DFT results

Pd<sub>9</sub>Ga<sub>2</sub>Sn (P4/mmm, No. 123) | DFT (r2SCAN) | field gradient Vzz (Ga) -0.02 ×10²¹ V/m² | field gradient Vzz (Sn) 0.62 ×10²¹ V/m² | field gradient's asymmetry (Sn) 0.00
Ag<sub>6</sub>Au<sub>5</sub>Sb (Immm, No. 71) | DFT (r2SCAN) | states at the Fermi level 0.26 per eV per atom
CuZr<sub>6</sub>N<sub>4</sub> (Cmcm, No. 63) | DFT (r2SCAN) | states at the Fermi level per eV per atom of its element (Cu 3d) 0.13 | states at the Fermi level per eV per atom of its element (Zr 4d) 0.46 | states at the Fermi level per eV per atom of its element (N 2p) 0.083
Li2Sr8B20O36(B2O5)(OH)2 (P-1) | DFT (r2SCAN) | mean electron mass 1.00 electron masses